We ran ωB97M-V//r2SCAN+rVV10 on the reaction Si-H* + BCl3 → Si-BCl2* + HCl (ligand exchange on a hydrogen-ended surface) on Si(100)-(2×1), with one H on each dimer atom (1.18 nm² cell) (remark: not checked against measurements) and found that its ΔE_ads before reaction (negative if bound) is -0.33 eV, its E_rxn (separated products vs. separated reactants) is 0.55 eV, its E(adsorbed products) − E(separated reactants), before desorption is 0.35 eV and its ΔE_des of the gaseous product is 0.20 eV.
We ran HSE on O on C's site next to P on Si's site in 4H-SiC (space group P63mc) (4H polytype, charge +2, spin 1/2, on the hexagonal site of C and the quasi-cubic site of Si, about Cs symmetry, nucleus: C with 1 P at 1.78 Å and 3 Si at 1.91 to 1.93 Å, 1.78 Å from the atom with the most spin, mean of 3 alike) and found that its ¹³C hyperfine A-tensor eigenvalue closest to zero is 0.20 MHz, its middle principal component of the carbon-13 HFC tensor (ordered by magnitude) is 0.38 MHz, its ¹³C hyperfine tensor eigenvalue with the largest absolute value is 20.2 MHz and its core-polarization contribution to the ¹³C isotropic hyperfine coupling constant is -5.79 MHz.